Calculated properties

## Zn on Hf's site near the interface of amorphous HfO2 on amorphous InGa3Zn2O8, 2.5 Å into the amorphous HfO2 from interface 2, at a site bonded to 6 O
r2SCAN meta-GGA results
remark: one site in one model; shallow levels aren't counted; includes a wider rearrangement of the stack
stable defect charge at E<sub>F</sub> − E<sub>V</sub> = 0, with E<sub>V</sub> that of a-InGa<sub>3</sub>Zn<sub>2</sub>O<sub>8</sub>: 3 e
stable charge state at the CBM of amorphous InGa<sub>3</sub>Zn<sub>2</sub>O<sub>8</sub>: -2 e